Within HSE06, a neutral Mg vacancy (site 2 of 2) in Mg3GeSi4N8 (C2) (32-atom cell) is found to have an average outward breathing displacement of the defect's nearest neighbours of 0.057 Å and a maximum atomic displacement in the host lattice of 0.880 Å. BiSb3O2S4 (Cm) was studied in r²SCAN, where its CBM effective mass equals 0.47 m_e. Rh$_{4}$Cu$_{5}$ (I4/mmm) was studied in r2SCAN+rVV10, where its theoretical band-gap energy equals 0.00 eV. Within vdW-DF3-opt2, a neutral S vacancy (site 1 of 3) in MgHf$_{4}$S$_{8}$ (C2/m) (26 atoms per supercell) is found to have an electronic density of states near the Fermi level (within about 0.4 eV) of 0.414 states/eV per atom. A Ca atom occupying a Sn lattice site in RuSn$_{2}$ (I4/mcm) (on 1 of 16 sublattice sites) was studied in r2SCAN+SOC (remark: doubtful: it includes the strain energy of another functional's geometry), where its substitutional energy equals -0.74 eV. Within PBEsol, a (10$\bar{1}$0)-oriented surface of Mg$_{3}$RuRh$_{2}$Sn$_{3}$ (P$\bar{6}$2m) (19.5 Å thick film) is found to have a workfunction of 4.25 eV. Within LDA, a (100)-oriented surface of TiCuGeSi (P4/nmm) (3.6 Å thick film) is found to have a workfunction of 4.29 eV. Within r2SCAN+SOC, a (11$\bar{2}$0)-oriented surface of TiMoC (R3m) (9.1 Å thick film) is found to have a surface energy σ of 3.17 J/m2. Within r²SCAN, a (11$\bar{2}$0)-oriented surface of LaAu$_{4}$AgGa$_{2}$ (R$\bar{3}$m) (4.4 Å thick film) (remark: doubtful) is found to have an electronic density of states near the Fermi level (within about 0.2 eV) of 0.643 states/eV per atom. Sr$_{3}$Mg$_{3}$CdLa (I4mm) was studied in PBEsol, where its theoretical band-gap energy equals 0.00 eV. Within r²SCAN, S substituting for O in BiGaO3 (R-3) (1 in 24) is found to have an a-axis length of 5.156 Å, a mean distance between the dopant and its 3 nearest neighbours of 2.519 Å and a relative change in volume per atom of 4.007 %. Neutral antisite Cu on the Al sublattice (next to 8 Al, 1 Mo and 3 Ta) in TaMoCuAl$_{8}$ (Cm) (33-site supercell, all Δμ = 0 relative to the elemental phases) was studied in MACE-MPA-0 (machine-learned potential), where its formation energy E$_{f}$ equals 0.44 eV. Within HSE06, a (100)-oriented surface of TiCoGe$_{2}$ (P4/nmm) (9.2 Å thick film) is found to have a theoretical band-gap energy of 0.00 eV. Within WC, a neutral Mg vacancy in MgZnO$_{2}$ (I$\bar{4}$2d) ((001)-oriented, in-plane biaxial strain of +0.75%, supercell size 32 atoms) is found to have a cell spin magnetic moment of 2 μ_B and a maximum local spin moment of 0.415 μ_B. In the lab, Au (fcc, Fm-3m) shows a mean surface energy of 1.4 J/m². Within r²SCAN, a (110)-oriented surface of gold (C2/m) (9.9 Å thick film) is found to have a surface energy σ of 0.82 J/m2. Within HISS, Cu4GaGe (C2/m) is found to have an electronic density of states near the Fermi level (within about 0.4 eV) of 0.173 states/eV per atom. A (11$\bar{2}$0)-oriented surface of In$_{4}$P$_{3}$As (R3m) (4.2 Å thick film) was studied in HSE06, where its ⟨d$_{NN}$⟩ equals 2.501 Å, its geometric slab thickness excluding atomic radii equals 2.828 Å and its shortest nearest-neighbor distance equals 2.482 Å. Ag substituting for Ru in RuRh4Al5 (P4/mmm) (1 in 4) was studied in optB88-vdW, where its electronic density of states near the Fermi level (within about 0.4 eV) equals 0.260 states/eV per atom. Within PBEsol, a Mo atom occupying a Ga lattice site in rock salt gallium mononitride (on 1 of 27 sublattice sites) (remark: doubtful: the moment doesn't fit the electron count, so bands are partly filled on this k-mesh) is found to have a cell spin magnetic moment of 2.556 μ_B and a maximum local spin moment of 1.505 μ_B. A (11$\bar{2}$0)-oriented surface of La$_{2}$NiCuGe$_{2}$ (P$\bar{6}$m2) (4.2 Å thick film) was studied in HSE06 (remark: doubtful: it includes the strain energy of another functional's geometry), where its surface energy σ equals 1.23 J/m2. A (010)-oriented surface of Ca$_{2}$Cu$_{2}$Ga (C2/c) (5.6 Å thick film) was studied in HSEsol (remark: doubtful: it includes the strain energy of another functional's geometry), where its surface energy σ equals 0.88 J/m2. Within TASK, Ti$_{6}$Al$_{2}$N (Fm$\bar{3}$m) is found to have an electronic density of states near the Fermi level (within about 0.4 eV) of 0.921 states/eV per atom. A (101)-oriented surface of La$_{4}$YAu$_{5}$ (P4/mmm) (14.4 Å thick film) was studied in SevenNet-0 (machine-learned potential), where its surface energy σ equals 0.72 J/m2. Within MACE-MPA-0 (machine-learned potential), WRu$_{2}$ (I4$_{1}$/amd) is found to have a C$_{44}$ of 132.9 GPa, a Hill-averaged Poisson ratio of 0.314, a polycrystalline longitudinal sound velocity of 5.831 km s⁻¹, a polycrystalline transverse sound velocity of 3.034 km s⁻¹ and a θ$_{D}$^el of 412.3 K.